Simulation summary

[LAK on r2SCAN geometries] underdense amorphous InGaZnO4 of density 5.24 g/cm³, O atom (bonded to 2 In and 1 Ga; 2.86 Å from the defect) at interstitial H (charge -1; as H on metal; nearest metals Ga at 1.6 Å, In at 2.0 Å, Ga at 2.9 Å, Ga at 3.1 Å and Ga at 3.1 Å) (remark: such values missed their lab check; a learned potential made the glass; usually not the lowest form at this charge): ¹⁷O quadrupolar coupling constant C_Q = 3.93 MHz